LaFeSiH (P4/nmm): calculated and measured properties

Band gap. Measurements give 0 eV (ZrCuSiAs type, a metal, no gap). Calculations give 0.00 eV with DFT-PBEsol and 0.00 eV with DFT (r2SCAN).